Simulation summary

With DFT-PBEsol, we obtain for LaTh [Pm-3m, No. 221] a mean density of states in a window of roughly ±0.2 eV centred on EF of 2.082 states/eV per atom and an average electron speed at the Fermi level of 3.572 10⁵ m/s.
Calculations on B2 CoAl [Pm-3m] with optB86b-vdW yield a mean density of states in a window of roughly ±0.2 eV centred on EF of 0.418 states/eV per atom and an average electron speed at the Fermi level of 2.949 10⁵ m/s.
With DFT-PBEsol, we obtain for TiHfCSi [R3m, No. 160] (+4.5% equibiaxial strain in (0001)) a mean density of states in a window of roughly ±0.2 eV centred on EF of 0.464 states/eV per atom and an average electron speed at the Fermi level of 4.246 10⁵ m/s.
With DFT-r2SCAN, we obtain for PtLiF6 [R-3, No. 148] a mean density of states in a window of roughly ±0.2 eV centred on EF of 0.937 states/eV per atom.
Calculations on Na2NiCoAs2 [P-4m2] with DFT-PBE yield a mean density of states in a window of roughly ±0.2 eV centred on EF of 0.666 states/eV per atom, a spin polarization ratio near the Fermi energy of -1.06 % and a largest on-site spin moment of 1.120 μB.
With WC, we obtain for Ti [Fm-3m, No. 225] a mean density of states in a window of roughly ±0.2 eV centred on EF of 1.644 states/eV per atom and an average electron speed at the Fermi level of 3.581 10⁵ m/s.
With DFT-PBE, we obtain for TaVC2 [R-3m, No. 166] (+0.5% equibiaxial strain in (0001)) a mean density of states in a window of roughly ±0.2 eV centred on EF of 0.428 states/eV per atom, an average electron speed at the Fermi level of 4.751 10⁵ m/s, a strain energy per atom of 0.983 meV atom⁻¹ and a direction-averaged in-plane stress σip (positive for tension) of 3.190 GPa.
With AM05, we obtain for TiIrGe2 [Pmn21] a mean density of states in a window of roughly ±0.2 eV centred on EF of 0.624 states/eV per atom.
Calculations on cubic perovskite SrCoO3 [Pm-3m] with vdW-DF-C09 yield a mean density of states in a window of roughly ±0.2 eV centred on EF of 0.672 states/eV per atom, a spin polarization ratio near the Fermi energy of -75.38 % and a largest on-site spin moment of 1.778 μB. When SrCoO3 (Pm-3m) is measured, the ordered moment is 2.1 μB (cubic perovskite, polycrystal, for Co, electrochemical synthesis).
With DFT-r2SCAN, we obtain for Ni4SiGe3 [Pm] (-2.4% biaxial strain in the (100) plane, other dimensions held) a mean density of states in a window of roughly ±0.2 eV centred on EF of 0.241 states/eV per atom, a strain energy per atom of 17.24 meV atom⁻¹ and a direction-averaged in-plane stress σip (positive for tension) of -9.305 GPa.
With DFT-PBE, we obtain for WMo2 [Fmmm] a mean density of states in a window of roughly ±0.2 eV centred on EF of 0.549 states/eV per atom and an average electron speed at the Fermi level of 7.535 10⁵ m/s.
Calculations on AuCoC2 [Amm2, No. 38] with DFT-PBE (remark: doubtful) yield a mean density of states in a window of roughly ±0.2 eV centred on EF of 0.704 states/eV per atom.